MgCdZnS3 (space group P3m1)
functional: PET-OMAD-S (machine-learned potential)
bulk modulus: 62 GPa

CdPdO2 (space group P4/mmm)
functional: PBEsol
bulk modulus: 150 GPa

Sc3AlN (space group Pm-3m)
functional: LDA
bulk modulus: 123 GPa

Cd4HfSnO8 (space group P2/m)
functional: MACE-MPA-0 (machine-learned potential)
bulk modulus: 132 GPa

Zn2NCl (space group P3m1)
functional: PET-OMat-S (machine-learned potential)
bulk modulus: 41 GPa

α-Ca
functional: PET-MAD-S 1.6 (machine-learned potential)
bulk modulus: 18 GPa
expt.: bulk modulus 17.2 GPa (fcc, 298 K, annealed)

Au
functional: PBE
bulk modulus: 141 GPa
expt.: bulk modulus 173.2 GPa (298 K, isothermal)

ScGaAl2N4 (space group P3m1)
functional: PET-OMat-S (machine-learned potential)
bulk modulus: 164 GPa